DFT results

Within r2SCAN+rVV10, a substitutional As impurity at the Fe site (As$_\text{Fe}$) (site 2 of 2) in hexagonal BaFeO$_{3}$ (1/6 substitution) is found to have a substitution energy of -0.3 eV.
A substitutional Be impurity at the Cr site (Be$_\text{Cr}$) in TiCr$_{2}$ [#227] (1/16 substitution) was studied in DFT-PBEsol, where its substitution energy equals 0.7 eV.
Within DFT (LDA), a substitutional N impurity at the O site (N$_\text{O}$) (3-fold site) in ScIn$_{2}$AlO$_{6}$ [#12] (1/24 substitution) (remark: doubtful: it includes the strain energy of another functional's geometry) is found to have a substitution energy of 4.7 eV.
A substitutional Pb impurity at the Ga site (Pb$_\text{Ga}$) (5-fold site) in Ba$_{2}$CuGa$_{3}$Al$_{4}$ [#21] (1/9 substitution) was studied in r2SCAN+SOC (remark: doubtful: it includes the strain energy of another functional's geometry), where its substitution energy equals 0.4 eV.
Ni substituting for Ir in Ir2Rh7 [P-31m] (1 in 6) was studied in DFT-HSE06 (remark: doubtful: it includes the strain energy of another functional's geometry), where its substitution energy equals 0.7 eV.
Within rVV10, a substitutional In impurity at the Ge site (In$_\text{Ge}$) (site 2 of 3) in Ge$_{5}$Te$_{6}$ [#12] (1/15 substitution) is found to have a substitution energy of -0.5 eV.
Within GAM, a substitutional N impurity at the S site (N$_\text{S}$) (site 2 of 4) in HfTiS$_{2}$Se$_{2}$ [#156] (1/12 substitution) (remark: doubtful: it includes the strain energy of another functional's geometry) is found to have a substitution energy of 0.9 eV.
Within PBEsol+D3(BJ), a substitutional Pb impurity at the In site (Pb$_\text{In}$) in In$_{2}$Ga$_{4}$As$_{3}$Sb$_{3}$ [#157] (1/6 substitution) (remark: doubtful: it includes the strain energy of another functional's geometry) is found to have a substitution energy of 1.1 eV.
Within r2SCAN+SOC, a substitutional Lu impurity at the Y site (Lu$_\text{Y}$) (14-fold site) in Y$_{6}$PdIn$_{2}$ [#189] (1/18 substitution) is found to have a substitution energy of 0.0 eV.
Cu substituting for Ge in ZnGeO3 [Pnma] (1 in 8) was studied in r2SCAN+rVV10, where its substitution energy equals 5.1 eV.
Within DFT-r2SCAN, a substitutional Sb impurity at the Te site (Sb$_\text{Te}$) (site 5 of 5) in Be$_{3}$Zn$_{3}$SeTe$_{5}$ [#156] (1/15 substitution) is found to have a substitution energy of 1.4 eV.
Within DFT-PBEsol, a substitutional As impurity at the C site (As$_\text{C}$) in CN [#58] (1/16 substitution) is found to have a substitution energy of 7.1 eV.
Within DFT-HSE06, a substitutional S impurity at the I site (S$_\text{I}$) in a sheet of CaTlTeI (1/9 substitution) is found to have a substitution energy of 1.8 eV.
Within MACE-MPA-0 (machine-learned potential), a substitutional Cu impurity at the Mg site (Cu$_\text{Mg}$) in ordered Mg$_{0.5}$Hg$_{0.5}$O [#166] (1/13 substitution) is found to have a substitution energy of 4.9 eV.
A substitutional Bi impurity at the Sn site (Bi$_\text{Sn}$) (next to 3 S and 3 Se) in ZrSn$_{2}$S$_{2}$Se$_{4}$ [#156] (1/8 substitution) was studied in rev-vdW-DF2, where its substitution energy equals 1.0 eV.
Within MACE-MPA-0 (machine-learned potential), In substituting for Ge in TaNbGe [Pnma] (1 in 8) is found to have a substitution energy of 2.3 eV.
Within rev-vdW-DF2, Ag substituting for Sn in Cu2ZnSnS4 [I-4] (1 in 4) (remark: doubtful: it includes the strain energy of another functional's geometry) is found to have a substitution energy of 1.4 eV.
Within DFT-PBEsol, a substitutional Sb impurity at the P site (Sb$_\text{P}$) (next to 2 Al and 2 B) in AlB$_{2}$P$_{2}$As [#5] (1/12 substitution) is found to have a substitution energy of 1.5 eV.
A substitutional Be impurity at the Te site (Be$_\text{Te}$) in beta-TeO$_{3}$ (1/8 substitution) was studied in r2SCAN+D3(BJ) (remark: doubtful: it includes the strain energy of another functional's geometry), where its substitution energy equals 4.9 eV.
Lu substituting for Y in Mg3La4Y [P4/mmm] (1 in 4) was studied in DFT-r2SCAN, where its substitution energy equals 0.1 eV.
Within r2SCAN+rVV10, a substitutional Au impurity at the Pt site (Au$_\text{Pt}$) (site 1 of 4) in V$_{2}$Pt$_{9}$Ag [#123] (1/18 substitution) is found to have a substitution energy of 0.0 eV.
A substitutional Bi impurity at the W site (Bi$_\text{W}$) (next to 6 Se) in W$_{3}$MoSe$_{3}$Te$_{5}$ [#156] (1/9 substitution) was studied in DFT-r2SCAN (remark: doubtful: it includes the strain energy of another functional's geometry), where its substitution energy equals 2.7 eV.
Within rev-vdW-DF2, a substitutional Cl impurity at the B site (Cl$_\text{B}$) in hexagonal TiB$_{2}$ (1/16 substitution) (remark: doubtful: it includes the strain energy of another functional's geometry) is found to have a substitution energy of 8.1 eV.
A substitutional Pt impurity at the Lu site (Pt$_\text{Lu}$) in LuVO$_{4}$ [#15] (1/4 substitution) was studied in DFT-PBEsol, where its substitution energy equals 10.9 eV.